- Sr2CaLaPt [P4/mmm]: r²SCAN Fermi-level density of states g(E_F) in the presence of SOC 0.67 per eV per atom
- H2 O4 Se1 [P212121, #19]: r²SCAN+rVV10 modulus of elasticity in shear 15.4 GPa, Young's modulus 36.9 GPa, Poisson's ratio 0.20, crystallographic density D_x 3.18 g cm⁻³, K 19.7 GPa, universal anisotropy 0.41 [lab value: density = 3 g/cm³]
- C4H10N4Na2O7 [P-1]: r²SCAN+rVV10 elastic tensor component C24 -1.8 GPa, elastic tensor component C25 -1.0 GPa, elastic tensor component C26 -3.5 GPa, elastic tensor component C34 4.8 GPa, elastic tensor component C35 -1.9 GPa, elastic tensor component C36 -0.4 GPa
- NbVMo [Imma]: r²SCAN ρ × λ (worst axis) 16.0 ×10⁻¹⁶ Ω m²